crystal, case, method, remark, "H(298 K) − ΣH(free reactants, 298 K) [kJ mol⁻¹]"
initial complex formed between Ga(CH3)3 and CH3SH in the gas phase before protolytic cleavage to Ga(CH3S)(CH3)2 and CH4, singlet state, PW6B95-D3(BJ)//ωB97X-D3(BJ), not checked against measurements, -40.5